Calculated properties

formula & space group & system & theory & remark & result \\
\hline
orthorhombic Hg5 S1 Te4 & Imm2, no. 44 & - & DFT (r2SCAN) & - & V/N 33.4 A^3/atom \\
orthorhombic Ca3 Ge1 O1 & Imma, no. 74 & (001) biaxial strain, ε = +1.5% & DFT (PBEsol) & - & strain energy per atom 3.939 meV/atom; average in-plane normal stress (+ tensile, − compressive) 2.012 GPa \\
rhombohedral Hg1 Se2 Zn1 & R3m, no. 160 & - & M06-SX & - & V/N 25.9 A^3/atom \\
TiNbSnC & P63mc & on the lattice of TiNbGaC & DFT (PBEsol) & - & ρ$_{ph}$(300 K) in the ab plane 12.42 μΩ·cm; c-axis electron-phonon resistivity at 300 K 36.11 μΩ·cm; electron-phonon coupling parameter 0.366; electronic mean free path at T = 300 K 8.925 nm \\
rhombohedral Lu2 N1 O1 & R-3m, no. 166 & - & MACE-MPA-0 (machine-learned potential) & - & G$_{VRH}$ 116.9 GPa; Young's modulus (Voigt–Reuss–Hill average) 285.6 GPa; elastic constant C$_{11}$ 301.2 GPa; elastic constant C$_{12}$ 84.35 GPa; elastic constant C$_{13}$ 104.8 GPa; elastic constant C$_{33}$ 354.8 GPa \\
tetragonal Ca2 Ga1 N1 Pt1 & P4/mmm, no. 123 & - & DFT (PBEsol) & - & bulk modulus B$_0$ 76 GPa \\
In3AlP2As2 & P3m1 & -4.5% uniaxial strain along [1-100], other dimensions held & GFN1-xTB (tight binding) & without LO-TO splitting & highest optical phonon frequency at Γ 408 cm-1 \\
hexagonal Ba1 Bi1 Ca1 H1 & P-6m2, no. 187 & - & DD-RSH-CAM & - & computed min. direct gap 1.187 eV \\
hexagonal Al1 Ni2 W1 & P6$_3$/mmc, no. 194 & - & WC & - & formation enthalpy -0.19 eV per atom \\
tetragonal As3 Cs1 Mg4 & P4/mmm, no. 123 & - & TPSS & - & directional harmonic mean hole mass ⟨1/m$_h$*⟩⁻¹ 0.987 m_0 \\
orthorhombic Cd2 Hg1 S1 Se1 Te2 Zn1 & Pmm2, no. 25 & - & hybrid DFT (HSE06) & - & largest normal-mode wavenumber at the simulation cell's Brillouin-zone center 255.4 cm-1; E$_{mix}$ (ref. Cd$_2$HgZnSe$_3$S and Cd$_2$HgZnTe$_3$S, both Pmm2) 14.48 meV/atom \\
tetragonal Au1 Ga6 La1 & P4/mmm, no. 123 & at p = 15 GPa & PET-OMAD-S (machine-learned potential) & - & lowest q = 0 optical phonon frequency ν$_{opt}$ (minus sign if imaginary) 20.95 cm-1 \\